First-principles data

compound, symmetry, theory, mean density of states in a window of roughly ±0.4 eV centred on EF [states/eV per atom], G_VRH [GPa], polycrystalline Young's modulus (Hill) [GPa], elastic tensor component C11 [GPa], elastic tensor component C12 [GPa], elastic tensor component C13 [GPa]
MoSi5C6, P3m1, GFN1-xTB (tight binding), 0.264, 109.7, 272.9, 350.9, 116.8, 78.19